The (0 0 1) surface plane of Co4 Cu1 [Immm] (18.2 Å film) was studied in DFT-PBE, where its work function equals 4.01 eV. Within DFT-PBE, the (0 1 0) surface plane of Mo1 Ta2 W2 [Fmm2] (4.6 Å film) is found to have a work function of 4.69 eV. Within r2SCAN+SOC, the (11-20) surface plane of Au1 In1 Sn1 [R-3m] (7.0 Å film) is found to have a work function of 4.37 eV. The (1 0 0) surface plane of Mo1 Si6 V1 W1 [Fmm2] (4.5 Å film) was studied in DFT-PBE, where its work function equals 4.59 eV.